Simulation summary

| Compound | Space group | Functional | Lowest optical phonon at the zone centre (negative if imaginary) [cm⁻¹] |
|---|---|---|---|
| ordered GaSe0.75S0.25 | P3m1 | SevenNet-l3i5+D3(BJ) (machine-learned potential) | 16.82 |